Computed values

ScSn3 in P63/mmc | PBEsol | cell volume per atom 23.8 A^3/atom
(100) BiO8Si2Ta surface in I-4m2, thickness t = 6.9 Å | PBE | nearest-neighbor distance averaged over all atoms 1.731 Å | film thickness measured between the outermost atomic centers 5.899 Å | separation of the closest pair of atoms 1.603 Å
(110) half-Heusler NiSiTi surface, thickness t = 5.9 Å | PBEsol | WF 4.26 eV
AlGa3Nb2Sb4Sc2 in Cm | PBE (remark: doubtful: it includes the strain energy of another functional's geometry) | ScNbGa2Sb2–ScNbAl2Sb2 mixing energy (Amm2 endmembers as reference) 17.69 meV atom⁻¹
MoN3TaW in P3m1, Zr_W center, sublattice concentration 1/4 | PBEsol | near-Fermi-level density of states (DOS, window half-width ≈ 0.4 eV) 0.381 states/eV per atom
BiSbSeTe2 in R3m | PBE+D3 | bulk modulus B 43 GPa
W3MoS8 in Pmm2, neutral Mo-on-W antisite (site 1 of 3), 24-atom cell, from the pure elements | rev-vdW-DF2 (remark: doubtful: it includes the strain energy of another functional's geometry) | defect formation energy -0.24 eV
Ag3Cu3Sn2 in Pm, In_Sn center (site 2 of 2), x_In = 25% | AM05 (remark: doubtful) | near-Fermi-level density of states (DOS, window half-width ≈ 0.4 eV) 0.237 states/eV per atom
(111) B32 LiZn surface, thickness t = 10.5 Å | PBEsol | surface energy per unit area 1.55 J/m²
(10-10) 2H-CSi surface, H-capped slab of thickness 5.4 Å | PBE | electron affinity 1.63 eV
(001) O5Sn2Zn surface in Cmcm, thickness t = 15.6 Å | PBE | surface energy per unit area 1.49 J/m²
SSe5Sn2Ti in P3m1, Cl_Se center (site 5 of 5), sublattice concentration 1/20 | PBE+D3(BJ) | lattice parameter along the a axis 3.715 Å | lattice constant c 17.84 Å | ⟨d⟩ from the doped site to its 3 NNs 2.753 Å | ΔV_atom/V_atom 0.186 %
(101) defect stannite In2Se4Zn surface in I-42m, thickness t = 5.2 Å | PBE | nearest-neighbor distance averaged over all atoms 2.550 Å | film thickness measured between the outermost atomic centers 3.718 Å | separation of the closest pair of atoms 2.539 Å
GeSi3Ti4 in Fmmm | PBE | near-Fermi-level density of states (DOS, window half-width ≈ 0.4 eV) 0.622 states/eV per atom
Cs2F6GaLi in P-3m1, Vac_F^{0} center, relative to the pure elements, supercell of 30 atoms | SevenNet-l3i5+D3(BJ) (machine-learned potential) | defect formation energy 5.07 eV
beta-cristobalite SiO2 in I-42d, (110) surface, 7.1 Å film | PBE+D3(BJ) (remark: doubtful: it includes the strain energy of another functional's geometry) | surface energy per unit area 2.04 J/m²; vs experimental value: SiO2 (amorphous): mean surface energy 0.26 J/m² (siloxane (Si-O-Si) surface)